Calculated properties

Compound	Case	Theory	Al–O separation for the bond created by the reaction [Å]	MBO(Al–O) for the bond formed during the reaction
transition state of the gas-phase ligand exchange Rh(acac)(cod) + Al(CH3)3 → Rh(CH3)(cod) + Al(acac)(CH3)2	singlet path, step 2 of 2; acac: acetylacetonate, cod: 1,5-cyclooctadiene	ωB97X-D3(BJ)	1.88	0.79